diamond cubic Si (space group Fd-3m), interstitial Sc, charge 0, spin 3/2, about Td symmetry, nucleus: Si with 4 Si at 2.32 to 2.45 Å and 1 Sc at 2.51 Å, 2.51 Å from the atom with the most spin, mean of 4 alike
functional: PBEsol on HSE06 geometries
remark: the ground state is unsure; sensitive to the k-mesh
net spin on the atom (in its Voronoi cell): 0.057 electrons